Compound & System & Theory & Remark & A_iso(⁶⁹Ga) [MHz] & ⁶⁹Ga hyperfine tensor principal component with the smallest absolute value [MHz] & Intermediate-magnitude ⁶⁹Ga A-tensor principal component [MHz] & Gallium-69 principal hyperfine parameter A of largest magnitude [MHz] \\
\hline
non-crystalline InGaZnO4 & Ga atom (neighbours O at 1.83, 1.85, 1.85 and 1.94 Å; nearest metal Zn at 2.86 Å; 4.21 Å from the defect) at an O vacancy holding two H (charge +1; as H2; the missing O was bonded to 2 In and 1 Ga; nearest metals In at 2.1 Å, Ga at 2.3 Å, In at 3.0 Å, Ga at 3.7 Å and Ga at 3.8 Å) & LAK on r²SCAN geometries & not checked against measurements; a learned potential made the glass; it may ionize in a larger cell; the isotropic part lacks core polarization; this form is never the stable one in HSE06 & 119 & 116 & 116 & 123 \\
non-crystalline Ga2O3 & Ga atom (neighbours O at 1.88, 1.91, 1.93 and 2.09 Å; H at 1.69 Å; nearest metal Ga at 2.84 Å; 1.69 Å from the defect) at an O vacancy holding one H (charge 0; as H on metal; the missing O was bonded to 3 Ga; nearest metals Ga at 1.6 Å, Ga at 1.8 Å, Ga at 2.0 Å, Ga at 3.2 Å and Ga at 3.4 Å) & r2SCAN & not checked against measurements; a learned potential made the glass; this method's Ga and In couplings were 30 to 70% too small in two measured radicals; the isotropic part lacks core polarization; this form is never the stable one in HSE06 & 1025 & 990 & 993 & 1093 \\